Simulation summary

| formula | case | method | remark | apparent activation barrier, referenced to the gas-phase reactant [eV] |
|---|---|---|---|---|
| reaction HCOOH* → HCO* + OH* on Ru(0001) precovered with 3.1 Me-amd per nm² | 1.59 nm² cell, Me-amd: N,N'-dimethylacetamidinate | rev-vdW-DF2 | this method missed its lab check on clean surfaces' barriers; any barrier to entering the layer is left out | 0.01 |